DFT results

a-InGaZnO4, Ga atom (bonded to 4 O; 3.90 Å from the defect) at an O vacancy holding one H (charge -1; as H on metal; the missing O was bonded to 2 Ga and 1 Zn; nearest metals Ga at 1.5 Å, Ga at 1.5 Å, Zn at 2.0 Å, Zn at 3.8 Å and In at 3.8 Å) / r2SCAN meta-GGA (remark: not checked against measurements; a learned potential made the glass; metals trap two of the electrons, and in HSE06 such forms are almost never as stable as charge +1; without the cell's charged background, about 0.2 eV higher per unit of positive charge; with the core hole its sign may differ) / ΔE_B(Ga 1s, initial state) with respect to the pristine-film Ga average: -0.02 eV / initial-state Ga 1s core-level binding energy shift relative to the same atom in the defect-free structure: 0.00 eV
amorphous In-Ga-Zn-O (In:Ga:Zn = 2:3:1), Ga atom (bonded to 4 O; to 5 O without the defect; 2.79 Å from the defect) at an O vacancy (charge +2; the missing O was bonded to 2 In and 1 Ga; nearest metals In at 2.1 Å, In at 2.4 Å, Ga at 2.8 Å, Ga at 3.1 Å and Zn at 3.3 Å) / r2SCAN meta-GGA (remark: not checked against measurements; a learned potential made the glass; includes a lasting rearrangement of the glass; without the cell's charged background, about 0.2 eV higher per unit of positive charge; with the core hole its sign may differ) / ΔE_B(Ga 1s, initial state) with respect to the pristine-film Ga average: -0.07 eV / initial-state Ga 1s core-level binding energy shift relative to the same atom in the defect-free structure: -0.29 eV
amorphous Ga-Zn mixed oxide with a molar Ga-to-Zn ratio of 1:1, Ga atom (bonded to 4 O; 3.79 Å from the defect) at an O vacancy holding two H (charge +2; as one H on metal and a hydroxyl; the missing O was bonded to 2 Ga and 1 Zn; nearest metals Ga at 1.9 Å, Ga at 1.9 Å, Ga at 3.5 Å, Zn at 3.8 Å and Ga at 3.8 Å) / r2SCAN meta-GGA (remark: not checked against measurements; a learned potential made the glass; includes a lasting rearrangement of the glass; without the cell's charged background, about 0.2 eV higher per unit of positive charge; with the core hole its sign may differ) / ΔE_B(Ga 1s, initial state) with respect to the pristine-film Ga average: -0.12 eV / initial-state Ga 1s core-level binding energy shift relative to the same atom in the defect-free structure: -0.22 eV
amorphous In-Ga-Zn-O (In:Ga:Zn = 3:2:1), Ga atom (bonded to 4 O; to 5 O without the defect; 3.85 Å from the defect) at interstitial H (charge -1; as H on metal; nearest metals Ga at 1.6 Å, In at 2.3 Å, Zn at 2.7 Å, In at 2.8 Å and In at 3.3 Å) / r2SCAN meta-GGA (remark: not checked against measurements; a learned potential made the glass; usually not the lowest form at this charge; without the cell's charged background, about 0.2 eV higher per unit of positive charge; with the core hole its sign may differ) / ΔE_B(Ga 1s, initial state) with respect to the pristine-film Ga average: -0.12 eV / initial-state Ga 1s core-level binding energy shift relative to the same atom in the defect-free structure: -0.01 eV
amorphous In-Ga-Zn oxide (In:Ga:Zn = 1:2:1), Ga atom (bonded to 4 O; 3.88 Å from the defect) at an O vacancy holding one H (charge +1; as H on metal; the missing O was bonded to 1 In and 2 Ga; nearest metals Ga at 1.8 Å, Ga at 2.2 Å, In at 3.3 Å, In at 3.4 Å and Ga at 3.5 Å) / r2SCAN meta-GGA (remark: not checked against measurements; a learned potential made the glass; without the cell's charged background, about 0.2 eV higher per unit of positive charge; with the core hole its sign may differ) / ΔE_B(Ga 1s, initial state) with respect to the pristine-film Ga average: 0.11 eV / initial-state Ga 1s core-level binding energy shift relative to the same atom in the defect-free structure: 0.02 eV
amorphous In-Ga-Zn-O (In:Ga:Zn = 4:1:1), Ga atom (neighbours O at 1.83, 1.84 and 1.91 Å; H at 1.57 Å; nearest metal Ga at 2.98 Å; 1.57 Å from the defect) at an O vacancy with one H 3.5 Å away (charge -1; as H on metal; the missing O was bonded to 2 In and 1 Ga; the metals nearest to the vacant site are In at 1.7 Å, In at 1.8 Å, In at 2.1 Å, In at 3.0 Å and In at 3.6 Å) / r2SCAN meta-GGA (remark: not checked against measurements; a learned potential made the glass; it may ionize in a larger cell; metals trap two of the electrons, and in HSE06 such forms are almost never as stable as charge +1; without the cell's charged background, about 0.2 eV higher per unit of positive charge; with the core hole its sign may differ) / ΔE_B(Ga 1s, initial state) with respect to the pristine-film Ga average: -0.02 eV / initial-state Ga 1s core-level binding energy shift relative to the same atom in the defect-free structure: 0.14 eV
amorphous Ga-Zn mixed oxide with a molar Ga-to-Zn ratio of 2:1, Ga atom (bonded to 4 O; 2.26 Å from the defect) at an O vacancy holding two H (charge 0; as two H on metals; the missing O was bonded to 2 Ga and 1 Zn; nearest metals Ga at 2.0 Å, Zn at 2.0 Å, Ga at 2.3 Å, Ga at 3.2 Å and Ga at 3.2 Å) / r2SCAN meta-GGA (remark: not checked against measurements; a learned potential made the glass; with the core hole its sign may differ) / ΔE_B(Ga 1s, initial state) with respect to the pristine-film Ga average: 0.48 eV / initial-state Ga 1s core-level binding energy shift relative to the same atom in the defect-free structure: 0.85 eV
amorphous In-Ga mixed oxide with a molar In-to-Ga ratio of 1:5, Ga atom (bonded to 5 O; 3.66 Å from the defect) at an O vacancy (charge 0; the missing O was bonded to 3 Ga; nearest metals Ga at 1.5 Å, Ga at 1.5 Å, Ga at 3.4 Å, Ga at 3.7 Å and Ga at 3.7 Å) / r2SCAN meta-GGA (remark: not checked against measurements; a learned potential made the glass; includes a lasting rearrangement of the glass; with the core hole its sign may differ) / ΔE_B(Ga 1s, initial state) with respect to the pristine-film Ga average: 0.32 eV / initial-state Ga 1s core-level binding energy shift relative to the same atom in the defect-free structure: 0.08 eV